Computed values

Crystal  Space group  Method  Incompressibility [GPa]
InGa₂Al₃Sb₄P₂  P1  PET-OMAD-S+D3(BJ) (machine-learned potential)  60
Fe2Pd7  Fmmm  PBEsol  196
La2Ni4AsPN2  Amm2  MACE-MPA-0 (machine-learned potential)  119
Fe6GaSi  P4/mmm  PBEsol  214
Sc₃Zn₄Si₂  P6̄2m  HSE06  98
YScInN₃  Pmmn  PBEsol  183
Ir₂CoPtGe₄Si₄  P2/m  PET-OMat-S (machine-learned potential)  141
TaNi₇As₂  I4/mmm  PBEsol  192